Computed values

Task: estimate the PBEsol+DMFT result for CoAgPtNiAl4 (Pmm2) (2 + 2 superlattice).
Answer: largest long-lived d-shell local moment in the paramagnetic state 0.218 μB, largest instantaneous d-shell moment m_inst 1.315 μB and quasiparticle mass enhancement 1.230

Q: What does PBEsol+DMFT give for MgTiIrZn (F-43m)?
A: The largest long-lived d-shell local moment in the paramagnetic state is 0.195 μB, the largest instantaneous d-shell moment m_inst is 1.656 μB and the quasiparticle mass enhancement is 1.136.

Task: estimate the PBEsol+DMFT result for Fe3CuBi2Sb2Te4 (Pm) (1 + 1 superlattice) (remark: not the ground state).
Answer: largest long-lived d-shell local moment in the paramagnetic state 2.755 μB and largest instantaneous d-shell moment m_inst 2.838 μB

Q: What does PBEsol+DMFT give for MnPtS4 (C2/m)?
A: The largest long-lived d-shell local moment in the paramagnetic state is 3.239 μB and the largest instantaneous d-shell moment m_inst is 3.462 μB.

Q: What does PBEsol+DMFT give for barium titanium sulfide (Pm-3m)?
A: The largest long-lived d-shell local moment in the paramagnetic state is 0.000 μB and the largest instantaneous d-shell moment m_inst is 1.461 μB.

Q: What does PBEsol+DMFT give for Pd3Sn (Pmmn)?
A: The largest long-lived d-shell local moment in the paramagnetic state is 0.015 μB, the largest instantaneous d-shell moment m_inst is 0.673 μB and the quasiparticle mass enhancement is 1.032.

Q: What does PBEsol+DMFT give for HfTaMn2 (P4/mmm)?
A: The largest long-lived d-shell local moment in the paramagnetic state is 0.286 μB, the largest instantaneous d-shell moment m_inst is 1.843 μB and the quasiparticle mass enhancement is 1.349.

Q: What does PBEsol+DMFT give for NiPtAuZn (P4/mmm) (1 + 1 superlattice)?
A: The largest long-lived d-shell local moment in the paramagnetic state is 0.456 μB, the largest instantaneous d-shell moment m_inst is 1.016 μB and the quasiparticle mass enhancement is 2.227.

Task: estimate the PBEsol+DMFT result for cobalt distannide (I4/mcm).
Answer: largest long-lived d-shell local moment in the paramagnetic state 0.163 μB, largest instantaneous d-shell moment m_inst 1.386 μB and quasiparticle mass enhancement 1.343

Q: What does PBEsol+DMFT give for B2 RuAl (Pm-3m)?
A: The largest long-lived d-shell local moment in the paramagnetic state is 0.138 μB, the largest instantaneous d-shell moment m_inst is 1.409 μB and the quasiparticle mass enhancement is 1.206.

Q: What does PBEsol+DMFT give for Zr2Mn2Zn6CuHg (R3m) (1 + 1 superlattice)?
A: The largest long-lived d-shell local moment in the paramagnetic state is 2.374 μB and the largest instantaneous d-shell moment m_inst is 2.926 μB.

Q: What does PBEsol+DMFT give for LaMnGa (P4/nmm)?
A: The largest long-lived d-shell local moment in the paramagnetic state is 3.014 μB and the largest instantaneous d-shell moment m_inst is 3.316 μB.

Task: estimate the PBEsol+DMFT result for Mn2AlIn (P4/mmm).
Answer: largest long-lived d-shell local moment in the paramagnetic state 2.808 μB and largest instantaneous d-shell moment m_inst 3.131 μB

Q: What does PBEsol+DMFT give for RhGe (Pnma)?
A: The largest long-lived d-shell local moment in the paramagnetic state is 0.037 μB, the largest instantaneous d-shell moment m_inst is 1.181 μB and the quasiparticle mass enhancement is 1.074.

Task: estimate the PBEsol+DMFT result for HfFeIrGa (F-43m).
Answer: largest long-lived d-shell local moment in the paramagnetic state 0.183 μB, largest instantaneous d-shell moment m_inst 1.671 μB and quasiparticle mass enhancement 1.439

Q: What does PBEsol+DMFT give for Li2MnBr2Cl2 (Cmmm) (1 + 1 superlattice)?
A: The largest long-lived d-shell local moment in the paramagnetic state is 4.860 μB and the largest instantaneous d-shell moment m_inst is 4.874 μB.